Computed values

compound & symmetry & functional & frequency of the lowest Γ-point optical mode (negative values denote imaginary frequencies) [cm⁻¹] \\
\hline
CuAsO4 & I-4 & DFT (PBEsol) & 187.3 \\
CdHg$_{2}$S$_{2}$Se & No. 160 & Stillinger-Weber (force field) & 47.41 \\